Within anisotropic Eliashberg theory in PBEsol, RhS2 (Pa-3) is found to have a superconducting transition temperature from anisotropic Eliashberg theory of 23.0 K.